LuYAl2O6 (No. 123) (at 4.5 GPa) was studied in DFT-PBEsol, where its lattice constant a equals 3.650 Å, its lattice constant c equals 7.299 Å, its density equals 7.066 g/cm³, its mean distance to the nearest neighbour equals 1.974 Å, its shortest distance from O to its first shell of neighbours equals 1.819 Å and its longest distance from O to its first shell of neighbours equals 1.831 Å. Within PBE+U, Cr3Co9O16 (No. 21) is found to have a lattice constant a of 8.329 Å, a lattice constant b of 8.404 Å and a lattice constant c of 8.409 Å.